First-principles data

According to r2SCAN+rVV10, Fm-3m MgO(100) on F-43m HfPdSn(100) has a W_sep of 0.658 J/m², a closest atomic contact across the interface of 2.28 angstrom and an interface dipole potential step ΔV of -1.04 eV.
At the r2SCAN+rVV10 level, SrMg2As2 (0001) with a BaF2 (111) overlayer shows a W_sep of 1.23 J/m², a closest atomic contact across the interface of 1.98 angstrom and an interface dipole potential step ΔV of -1.49 eV.
According to r2SCAN+rVV10, GaGeTe (0001) with a TbHg (111) overlayer (remark: this method failed a lab check: work of separation) has a W_sep of 1.15 J/m².
According to r2SCAN+rVV10, AlGaAs2 (100) [zincblende (110)] with a MgAl2O4 (110) overlayer, fit 2 has a W_sep of 1.60 J/m², a closest atomic contact across the interface of 1.80 angstrom and an interface dipole potential step ΔV of -1.51 eV.
According to r2SCAN+rVV10, W(110) on Nb2C(01−11) (anti-CdI2 structure) has a W_sep of 4.87 J/m², a work of adhesion (capped at twice the metal surface energy) of 4.87 J/m², a contact angle of 75.8 degrees and an interface distance d_int of 1.84 angstrom.
At the r2SCAN+rVV10 level, I41/amd YPO4(100) on R-3m CuInO2(01-12) shows a W_sep of 1.27 J/m², a closest atomic contact across the interface of 2.24 angstrom and an interface dipole potential step ΔV of 0.512 eV.
At the r2SCAN+rVV10 level, Fd-3m Ge(100) on Pm-3m SrTiO3(100) shows a W_sep of 1.40 J/m², a closest atomic contact across the interface of 1.97 angstrom and an interface dipole potential step ΔV of 3.38 eV.
According to r2SCAN+rVV10, PbSe (100) with a SrSe (100) overlayer, fit 2 has a W_sep of 0.424 J/m², a closest atomic contact across the interface of 3.13 angstrom and an interface dipole potential step ΔV of -0.477 eV.
According to r2SCAN+rVV10, P6/mmm YSi2(10-10) on Fm-3m MgO(100) (remark: this method failed a lab check: work of separation) has a W_sep of 0.473 J/m².
According to r2SCAN+rVV10, the NaTaO3 (120)/W (110) interface (remark: this method failed a lab check: a work of adhesion's change between two substrates) has a W_sep of 1.64 J/m², a work of adhesion (capped at twice the metal surface energy) of 1.64 J/m² and a contact angle of 125 degrees.
According to r2SCAN+rVV10, LaOS (201) with a ZnTe (110) overlayer has a W_sep of 0.633 J/m², a closest atomic contact across the interface of 1.92 angstrom and an interface dipole potential step ΔV of 1.18 eV.
According to r2SCAN+rVV10, hexagonal MoS2 (0001) with a ZnO (0001)B overlayer, fit 2 has a W_sep of 0.667 J/m², a closest atomic contact across the interface of 2.26 angstrom and an interface dipole potential step ΔV of 0.299 eV.
At the r2SCAN+rVV10 level, CuInS2 (110) with a cubic ZnS (110) overlayer shows a W_sep of 1.27 J/m², a closest atomic contact across the interface of 2.29 angstrom and an interface dipole potential step ΔV of -0.0327 eV.
At the r2SCAN+rVV10 level, MoO3 (100) with a tetragonal PbTiO3 (210) overlayer shows a W_sep of 0.555 J/m², a closest atomic contact across the interface of 2.07 angstrom and an interface dipole potential step ΔV of -0.661 eV.
According to r2SCAN+rVV10, NaBr (100) with a FeRh (100) overlayer (remark: this method failed a lab check: work of separation) has a W_sep of 0.725 J/m².
According to r2SCAN+rVV10, Li3TaO4 (001) with a BaSnO3 (100) overlayer has a W_sep of 2.49 J/m², a closest atomic contact across the interface of 2.06 angstrom and an interface dipole potential step ΔV of -0.248 eV.